First-principles data

Calculations on TmPd2Si (Pnma) with r2SCAN (remark: 4f moments left out) yield a net moment of 0.00 μB/atom. Calculations on BaTaS3 (P63/mmc) with PBEsol yield a bulk modulus of 57 GPa. Calculations on Cu2AlBSe4 (I-4) with derived from HSE06, and from the study of doping limits (r2SCAN, against HSE06's band edges) yield a span between the two doping limits of 1.27 eV. With RPBE, we obtain for the (01-13) facet of Fe7Ni2 (P-3m1) an adsorption energy of C by RPBE of 1.36 eV.